Computed values

* Ni-Cu-Al compound NiCu4Al5 (C2/m): r2SCAN meta-GGA magnetic moment 0.00 μ_B/atom
* Y-Mg-Ag compound Y2MgAg6 (I4/mmm), (112) slab: r2SCAN meta-GGA surface energy per unit area 0.99 J/m^2
* Sm2O2Te (I4/mmm): HSE06 hybrid DFT (remark: 4f levels left out) calculated E_gap 2.09 eV
* Gd2CoIrB4 (gadolinium cobalt iridium boride) (Pmn21): r2SCAN+rVV10 shear modulus 114 GPa, elastic modulus 280 GPa
* Sr7LaTa6V2O24(2-1-13) surface (R3): r2SCAN meta-GGA (remark: perhaps lowered by a distortion) surface energy per unit area 1.41 J/m^2
* Ti15MoN17Br15 (P4mm): r2SCAN meta-GGA enthalpy of formation -1.47 eV/atom
* CuPt2GaO6 (copper platinum gallium oxide) (C2/m), temperature: 300: r2SCAN+U phonon thermal conductivity κph in the direction where it is highest, from the Boltzmann equation with r2SCAN+U at 300 K 52.09 W m⁻¹ K⁻¹, average lattice thermal conductivity of the isotopically pure crystal at 300 K (BTE, r2SCAN+U) 38.96 W m⁻¹ K⁻¹, 4-phonon to total scattering rate ratio τ_4ph⁻¹/τ_tot⁻¹ for heat-carrying modes (phonon BTE, r2SCAN+U, 300 K) 7.7 %, mean free path at which the normalized cumulative κph reaches 0.5 at 300 K in r²SCAN+U BTE calculations 308.4 nm, lattice thermal conductivity along the a axis at 300 K from the Boltzmann transport equation with r2SCAN+U 51.77 W m⁻¹ K⁻¹, b-axis κL at 300 K from the phonon BTE with r2SCAN+U 45.43 W m⁻¹ K⁻¹
* CsSn2GeSb3 (Pnma), temperature: 900, bands: hse06, carriers: electrons, doping: 19: AMSET without the carriers' screening of phonons (r2SCAN's bands fitted to HSE06's, with spin-orbit coupling) Fröhlich scattering fraction for electrons in the impurity-free crystal at 900 K 79 %, Fröhlich scattering rate for electrons in the pristine material at 900 K 85.4 per ps, AMSET-predicted Seebeck coefficient α at 900 K for 10¹⁹ cm⁻³ electron doping -362 uV/K
* Mg4Ti2O5N (P-3m1): r2SCAN meta-GGA plasma energy (minimum over polarisation directions) 0.02 eV, ωp,mid/ωp,max (principal values) 1, solar absorptance αs (flat surface) 55 %, light transmittance τv of a layer of thickness 200 nm under daylight illumination 0.00 %, localized surface plasmon resonance quality factor −ε1/ε2 at 555 nm 0.00, reflectance R at λ = 555 nm 41 %
* Cs2TlP7 (cesium thallium phosphide) (Cc), (110) slab: r2SCAN+rVV10 (remark: perhaps lowered by a distortion) surface energy per unit area 0.31 J/m^2
* Rb4Cu2HgO4 (Pmna): r2SCAN+U shear modulus 9 GPa, elastic modulus 25 GPa
* chalcopyrite BeSiAs2 (I-42d): r2SCAN meta-GGA max. principal κL (300 K, BTE, r2SCAN) 124.72 W m⁻¹ K⁻¹
* tetragonal V2O(PO4): r2SCAN+U volume per atom 11.3 Å³/atom
* ScGe3 (scandium germanide) (Pm-3m): G0W0@r2SCAN G0W0 electron lifetime at 2 eV 8.6 fs, λ_IMFP of electrons at an energy of 2 eV (G0W0) 4.1 nm, λ_IMFP of electrons at an energy of 5 eV (G0W0) 0.8 nm, quasihole lifetime at 2 eV from one-shot GW 12.0 fs, hot-hole inelastic mean free path λh at 2 eV from one-shot GW 13.3 nm
* Be5Si2N6 (Pmma): HSE06 hybrid DFT calculated E_gap 4.27 eV
* MgZn3S4 (P-43m), temperature: 300: Boltzmann equation in r2SCAN+rVV10 isotropically averaged lattice contribution to the thermal conductivity at 300 K (vdW-corrected r2SCAN) 20.8 W m⁻¹ K⁻¹, 300 K lattice thermal conductivity (LTC) in the lowest-κ direction from r2SCAN Boltzmann transport calculations 20.84 W m⁻¹ K⁻¹, r2SCAN Boltzmann-transport lattice thermal conductivity anisotropy (highest/lowest direction) at 300 K 1.00, average relative linewidth ⟨Γ/ω⟩ at 300 K from the r2SCAN phonon Boltzmann equation 1.41 %, wave-like tunneling fraction of the lattice thermal conductivity at 300 K from the Boltzmann transport equation with r2SCAN 1.14 %